Computed values

With G0W0@ωB97X-D3(BJ)//ωB97X-D3(BJ), we obtain for gaseous C5Me5 (name: pentamethylcyclopentadienyl radical) (remark: not checked against measurements) a binding energy of occupied level 13 (counted from the highest, with levels of like energy grouped) of 15.2 eV, a binding energy of occupied level 14 (counted from the highest, with levels of like energy grouped) of 16.7 eV, a binding energy of occupied level 15 (counted from the highest, with levels of like energy grouped) of 19.2 eV, a binding energy of occupied level 16 (counted from the highest, with levels of like energy grouped) of 19.8 eV, a binding energy of occupied level 17 (counted from the highest, with levels of like energy grouped) of 22.4 eV and a binding energy of occupied level 18 (counted from the highest, with levels of like energy grouped) of 22.9 eV.

With DD-PBE0 on HSE06 geometries, we obtain for the F_O-Zr_Si complex in alpha-quartz SiO2 (P3221) (charge 0, spin 1/2, about C1 symmetry) (remark: this charge is never the stable one) a net spin on all the F atoms of 0.10 electrons, a net spin on all the O atoms of 0.22 electrons, a net spin on all the Si atoms of 0.18 electrons and a net spin on all the Zr atoms of 0.50 electrons.

With r²SCAN+rVV10//rev-vdW-DF2, we obtain for the reaction MoOCl4* → MoOCl3* + Cl* on Si-terminated Mo3Si(110) precovered with 8.9 Si per nm² (1.35 nm² cell) (remark: the same calculation in rev-vdW-DF2 missed its lab check on clean surfaces' barriers; an adsorbed state may be short-lived; it may split as it lands; no saddle, as the path falls straight to the products; the top lies below the separated reactants or products) an energy of the proposed path's top above the adsorbed reactant of -0.01 eV.

With HSE06, we obtain for F on O's site next to F on O's site in HfZrO4 (Pc) (polar orthorhombic phase, Hf and Zr in alternate (001) planes, charge -1, spin 1/2, on the O site with 1 Hf and 2 Zr at a mean 2.11 Å and the O site with 1 Hf and 2 Zr at a mean 2.11 Å, about C1 symmetry) (remark: this charge is never the stable one) a net spin on all the F atoms of 0.10 electrons, a net spin on all the Hf atoms of 0.07 electrons, a net spin on all the O atoms of 0.20 electrons and a net spin on all the Zr atoms of 0.62 electrons.

Calculations on the N_S-N_S complex in 2H-WS2 (2H polytype, at the measured lattice, charge 0, Cs symmetry, local vibrational mode: the 3rd highest of 8, shared by the defect's N and N) with r2SCAN yield a harmonic wavenumber of 609 cm-1 and a harmonic wavenumber (¹⁵N in place of ¹⁴N at both of the defect's N) of 590 cm-1.

With r2SCAN, we obtain for B on In's site next to interstitial H in zinc-blende InP (F-43m) (charge -1) a Bader charge of P (mean over 3 atoms 2.1 Å from the defect's centre) of -0.73 e, a Bader charge of In (mean over 3 atoms 3.3 Å from the defect's centre) of 0.82 e, a Bader charge of P (one atom 3.4 Å from the defect's centre) of -0.73 e, a Bader charge of P (mean over 3 atoms 3.9 Å from the defect's centre) of -0.82 e, a Bader charge of In (mean over 4 atoms 4.2 Å from the defect's centre) of 0.82 e and a Bader charge of In (mean over 3 atoms 5.1 Å from the defect's centre) of 0.80 e.

Calculations on Cd_Ga in monoclinic Ga2O3 (charge +1, spin 1, on the Ga site with 6 O at a mean 2.00 Å, about Cs symmetry, nucleus: Ga with 4 O at 1.82 to 1.88 Å, 1.88 Å from the atom with the most spin, mean of 2 alike) with DD-PBE0 on HSE06 geometries yield a quadrupole coupling eQVzz/h of ⁶⁹Ga of 18.2 MHz and a net spin on the atom (in its Voronoi cell) of -0.004 electrons.

With HSE06, we obtain for the Lu_Hf-Zr_Hf complex in monoclinic HfO2 (charge +1, spin 1, about C1 symmetry, nucleus: O with 2 Hf at 2.12 to 2.13 Å, 1 Zr at 2.17 Å and 1 O at 2.34 Å, 5.04 Å from the atom with the most spin) a principal ¹⁷O hyperfine value (smallest in size) of 9.20 MHz, a principal ¹⁷O hyperfine value (middle in size) of 9.83 MHz, a principal ¹⁷O hyperfine value (largest in size) of -101 MHz and a core-polarization part of the isotropic ¹⁷O hyperfine coupling of 31.5 MHz.

Calculations on an extra Br atom in amorphous TaN (in one cell, at the highest saddle of the easiest endless path, with nearby atoms N 2.36, Ta 2.36, Ta 2.50, Ta 2.83, Ta 2.87 Å away, without zero-point energy) with r2SCAN (remark: not checked against measurements; a saddle's energy may be too low, if the glass itself settled; for H in metallic glasses such barriers are mostly above the measured ones; a learned potential made the glass) yield an activation energy of permeation (per atom, from Br2 gas) of 6.10 eV and an activation energy of diffusion of 6.04 eV.

Calculations on interstitial vanadium diffusion in cubic WN (Pm-3m) with PBEsol on r²SCAN geometries (remark: not checked against measurements; a lower path may be missing) yield a migration barrier (in all three dimensions) of 6.69 eV and a solution energy at the highest saddle (against bulk V) of 4.94 eV.

Calculations on an ordered monolayer of the amine C6H7N (R-NH2 → RNH2*, R = phenyl) on bare Rh(111) with rev-vdW-DF2 (remark: not checked against measurements; a small difference, which magnifies errors) yield a reaction energy per added molecule (on going from 3.22 to 4.02 per nm², negative if favourable) of -0.6 eV.

Calculations on an unsupported (100) film with a thickness of 0.23 nm, made of cubic HfN (Fm-3m) (1 atomic layer) with RPBE on rescaled r²SCAN geometries (remark: functionals differ widely on its moments) yield a density of states at the Fermi level of 0.767 states/(eV atom).

With DD-PBE0 on HSE06 geometries, we obtain for Ir_Si in 4H-SiC (4H polytype, charge 0, spin 1/2, on the hexagonal site of Si, about Cs symmetry, nucleus: Ir with 4 C at 1.99 to 2.05 Å, part of the defect and with the most spin) (remark: transition-metal guests' couplings missed their lab check; the orbital term is left out, and may be large; the isotropic part lacks core polarization) an axial ¹⁹³Ir hyperfine coupling b (A∥ = a + 2b) of 26.3 MHz.

With PBEsol, we obtain for Mn at the Σ11 (332)[1-10] symmetric tilt grain boundary in bcc Mo (one solute atom per 0.93 nm²) (remark: only its sign in r2SCAN was checked against measurements) a Rice-Wang change in the work of separation per solute atom (negative if embrittling) (solute at its most stable site on either fracture surface) of 0.28 eV.

With DD-RSH-CAM, we obtain for Sn_Sb in monoclinic BiSbTe3 (P2/m) (an ordered alloy) (remark: this method missed its lab check) a highest stable charge of 0.00 e and a lowest stable charge of -1 e.

Calculations on the gas-phase protolysis Rh(Me-amd)(CO)2 + HI → RhI(CO)2 + HMe-amd (HMe-amd: N,N'-dimethylacetamidine, Me-amd: N,N'-dimethylacetamidinate) with ωB97X-D3(BJ) yield a reaction entropy at 298 K and 1 bar of 47.2 J/(mol K).

Calculations on interstitial C near the interface of Al2O3 on 4H-SiC(0001) (1.0 Å into the amorphous Al2O3 from interface 1, the Si face, (0001), of 4H-SiC against Al2O3, bonded to 1 O + 1 Si at charge +2, bonded to 1 Al + 1 H + 1 O + 1 Si at charge -2, Fermi level at the VBM of 4H-SiC, against graphite) with HSE06 (remark: one site in one model; includes a wider rearrangement of the stack; the defect moves or rebonds away from this site; not checked against measurements) yield a formation energy (charge -1) of 6.28 eV.

With B3LYP-D4/C-PCM, we obtain for the third transition state in the aqueous cleavage of the Si-O bond of Si(NH2)3-OSiH3 (a cluster model of silicon oxynitride) by H3PO4 with H3O⁺ (3 further explicit waters, etchant at 1 mol/L, its parts already together, associative path; at this point: Si-O forms and H transfer) a Si-O distance (bond to the leaving group) of 1.621 Å, a magnitude of the imaginary frequency of 89 cm-1, a Si-O distance (forming bond) of 2.910 Å and an angle between the forming bond and the bond to the leaving group of 172 degrees.

Calculations on the reaction SiH2Cl2* → SiH2Cl* + Cl* on Co/Si-terminated CoSi(100) precovered with 1.9 (Cp) per nm² (1.56 nm² cell) with rev-vdW-DF2 (remark: this method missed its lab check on clean surfaces' barriers; the barrier may be too high, as the path starts above the reactants' lowest state) yield an activation barrier from the adsorbed reactant of 0.50 eV, a reverse activation barrier from the separately adsorbed products of 0.57 eV and an energy of the transition state relative to the gas-phase reactant of -1.38 eV.

With harmonic transition-state theory on r²SCAN+rVV10//rev-vdW-DF2, we obtain for the elementary reaction Si2H6* → SiH3SiH2* + H* on the Si-terminated (111) surface of C54-phase TiSi2 at a preadsorbed F coverage of 15.4 nm⁻² (1.36 nm² cell) (remark: the same calculation in rev-vdW-DF2 missed its lab check on clean surfaces' barriers; the layer has a lower arrangement that the search missed; the surface itself rearranges; counts from the reactant's rearranged layer; the top may be too high, as its layer is in a higher form than the reactant's; may include a further rebuilding of the surface) a log10 of the reaction probability per collision from the gas (300 °C, if the layer doesn't block it) of -14.2.

With r2SCAN, we obtain for Ti_B in cubic BAs (F-43m) (net spin 0 μB at charge +1 and 1 μB at charge 0, in a metastable form at charge +1) (remark: such values missed their lab check) a relaxation energy (charge +1, from the geometry of charge 0) of 0.03 eV, a Huang Rhys factor (charge +1, from the geometry of charge 0) of 1.2, an effective phonon energy (charge +1, along the +1/0 configuration coordinate) of 29 meV, a relaxation energy (charge 0, from the geometry of charge +1) of 0.03 eV, a Huang Rhys factor (charge 0, from the geometry of charge +1) of 1.1 and an effective phonon energy (charge 0, along the +1/0 configuration coordinate) of 29 meV.

With r²SCAN+rVV10, we obtain for Zn+Ge co-substituted rocksalt AlN (cation-site fractions: 4.17% Zn, 4.17% Ge) (stress-free, one quasi-random Al44Zn2Ge2N48 cell) an effective coordination number of Al of 6.0, a mean bond length of Al of 2.021 Å, an effective coordination number of Ge of 6.0, a mean bond length of Ge of 2.007 Å, an effective coordination number of Zn of 6.0 and a mean bond length of Zn of 2.121 Å.

With r²SCAN on r²SCAN+rVV10 geometries, we obtain for a C atom (in C2H5; bonded to 2 H and C, and to 2 Cu of the surface) of the adsorbed product of the step ZnEt2 → ZnEt* + Et* on bare Cu(100) surface (coverage 0.99 per nm²) (remark: the product may have lower forms) a Bader charge of C (ground state) of -0.36 e, a Bader charge of C (with the core hole, counting its charge) of -1.13 e and an adsorbate's gain of Bader electrons with the core hole (which overstates the charge transfer) of 0.68.

With PBEsol + dilute-defect thermodynamics, we obtain for an added Mo atom in tetragonal Mo5Si3 (I4/mcm) (having taken the site of one Si, which it pushed off) (remark: not checked against measurements) an effective formation energy at low temperature (stoichiometric crystal) of 5.68 eV.